First-principles data

intermetallic Ba₉Ga₄ (I4/m), (001) slab, 8.4 Å thick / DFT-PBEsol / surface formation energy 0.43 J/m2
intermetallic CaZnGa₃ (I4̄m2), neutral Ca-on-Zn antisite, supercell size: 25 atoms, reference: pure elements / DFT-r2SCAN / energy of formation 1.01 eV
ZrMoO₄ (zirconium molybdenum oxide) (Cmmm), (100) slab, 6.7 Å thick / PBEsol+DMFT / maximum long-time d-shell magnetic moment in the paramagnetic phase 1.577 μB / maximum instantaneous local moment of a d shell 2.107 μB
intermetallic YPt₂Ga, (101̄0) surface slab, slab thickness of about 11 Å, indexed in the ordered cell, Pt atoms nearest the surface replaced with Ni / DFT-PBEsol / DOS near EF (about ±0.2 eV) 0.578 states/eV per atom
intermetallic Ru₇Co₅ (P3m1), substitutional Fe on the Ru site (site 5 of 7), 14.3% Fe substitution / WC (remark: not the ground state) / DOS near EF (about ±0.4 eV) 1.200 states/eV per atom / spin polarisation near the Fermi level -14.11 % / total spin moment ms of the cell 8.816 μB / highest spin moment of any atom 2.249 μB
HfI₄ (hafnium iodide) (P1̄) / DD-r2SCANH / calculated largest spacing between adjacent energy levels near the Fermi level 3.684 eV / calculated E_gap (HOMO-LUMO) 3.684 eV
C₇GeSi₈ (F4̄3m), substitutional B on the C site (site 2 of 2), sublattice concentration 1/28 / DFT-HSE06 (remark: doubtful) / total spin moment ms of the cell 0.250 μB / highest spin moment of any atom 0.033 μB
intermetallic LaCoAl (C2/m), (010) slab, 4.4 Å thick / DFT-PBEsol / DOS near EF (about ±0.2 eV) 0.714 states/eV per atom